r2SCAN meta-GGA predicts that PtNi₄ [I4/m, No. 87] ([110] axis strained uniaxially by -4.5%) has a net spin moment of 0.69 Bohr magnetons per atom.
PET-OMAD-S (machine-learned potential) gives YScZn₂Ga₂ [P-3m1, No. 164] a formation energy from the elements of -0.61 eV per atom.
rVV10 predicts that Cd4BrCl7 [Pm] (remark: doubtful) has a directional harmonic mean hole mass ⟨1/mh*⟩⁻¹ of 1.310 m0.
WC gives GaBiTe2 [R-3m] a volume per atom of 30.3 Å³/atom.
HSE06 hybrid DFT gives B₃P₂Sb [P3m1, No. 156] (+1.5% isotropic strain within the (0001) plane) a calculated smallest direct gap of 2.109 eV.
DFT (PBEsol) gives La₂TiNbGe₂ [P-4m2, No. 115] (+1% isotropic strain within the (001) plane) a volume per atom of 22.6 Å³/atom.
CHGNet 0.3.0 (machine-learned potential) predicts that In4S4TeSe [Imm2] (+3% shear strain between [010] and [001]) has a total energy per atom referenced to zero strain of 0.301 meV per atom and a shear component of the stress tensor of 0.110 GPa.
SCAN+rVV10 gives LuAl [Pm-3m, No. 221] ([001] axis strained uniaxially by +1.6%) a DOS near EF (about ±0.2 eV) of 0.363 states/eV per atom, an average vF of 6.743 10⁵ m/s, a total energy per atom referenced to zero strain of 1.434 meV per atom and a uniaxial stress σ (positive in tension) of 1.393 GPa.
optB86b-vdW gives MgCuLa [P-62m, No. 189] a calculated band-gap energy of 0.00 eV.
DFT-LDA gives ScZrN [P-6m2, No. 187] a formation energy from the elements of -1.54 eV per atom.
r²SCAN+SOC predicts that Ag2LaAs2 [P-3m1] (on the lattice of Mg2LaAs2) has a DOS near EF (about ±0.2 eV) of 0.589 states/eV per atom.
optB88-vdW gives SnGe₃ [R3m, No. 160] a DOS near EF (about ±0.2 eV) of 0.069 states/eV per atom.
PET-OMAD-S (machine-learned potential) predicts that IrRhPt₁₀ [C2/m, No. 12] has a volume per atom of 14.8 Å³/atom.
r²SCANh gives In2AlGaSe6 [P1] (at 8 GPa) a calculated band-gap energy of 2.11 eV.
PET-OMat-S (machine-learned potential) gives BaSrPdZn [R3m, No. 160] a formation energy from the elements of -0.45 eV per atom.
DFT (PBEsol) gives 4H-silver [P6₃/mmc, No. 194] (+2% isotropic strain within the (0001) plane) a lowest q = 0 optical phonon frequency ν_opt (minus sign if imaginary) of 56.64 cm^-1.